{"compound": "Si(110), with one H on each top Si atom", "system": "etch step (*Si)(*SiH)2SiF + HCl(g) → (*SiH)2SiClF + *SiH (HCl breaking the Si-Si back bond), 1.25 nm² cell", "method": "HSE06-D3(BJ)//r2SCAN+rVV10 with a ωB97M-V cluster correction", "remark": "not checked against measurements", "E_ads of the reactant (negative if bound) [eV]": -0.23, "reaction energy from separated reactants to product [eV]": -0.68}
{"compound": "(0001)-oriented α-quartz (SiO₂) with surface fluorine at an areal density of 9.7 atoms/nm²", "system": "etch step (*O)SiF3 + CF2(g) → SiF3-CF2-*O (CF2 inserting into the Si-O back bond; once the site has reacted with 1 HF), 1.44 nm² slab model", "method": "r2SCAN+rVV10", "remark": "not checked against measurements", "E_ads of the reactant (negative if bound) [eV]": -0.26, "reaction energy from separated reactants to product [eV]": -0.65}